{"formula": "[BaCl(H2O)7]⁺ cation in water", "case": "distorted dodecahedral, singlet", "xc": "ωB97M-V/SMD//B3LYP-D4 with no outer waters", "Ba–Cl Wiberg bond index": 0.07, "lowest Ba–OH2 Wiberg bond index": 0.03, "maximum barium–water bond order (Wiberg)": 0.04}